compound  space group  case  method  calculated gap at face [eV]
AgCd₂AlSe₄(101) surface  I-42m, tetragonal  terminated by a half-occupied layer of Ag, with Se beneath  r²SCAN+rVV10  1.17
Ca5P8  C2/m  (131) surface, ending in P over P and Ca5P4  DFT (r2SCAN)  1.07